DFT results

formula & space group & system & functional & remark & volume [Å³/atom] \\
\hline
In7As2Sb5 & R3m & - & PET-MAD-S 1.6 (machine-learned potential) & - & 33.0 \\
In$_5$As$_4$Sb & I$\bar{4}$m2, No. 119 & under uniaxial strain of +1.6% in the [001] direction & GFN1-xTB (tight binding) & - & 29.5 \\
AgGa2Ge & P4/mmm & - & OFR2 & doubtful: it relaxed to a cell whose proportions differ from the given one's by over 8% & 17.6 \\
HfTaCu & P4/mmm, No. 123 & - & HSE12+SOC & - & 17.6 \\